DFT results

| formula | system | functional | lowest Hirshfeld spin population on one isopropoxo ligand | highest Hirshfeld spin population on one isopropoxo ligand |
|---|---|---|---|---|
| gaseous WO2(OiPr)2⁻ | doublet, anion of: diisopropoxodioxotungsten | ωB97X-D3(BJ) | 0.08 | 0.09 |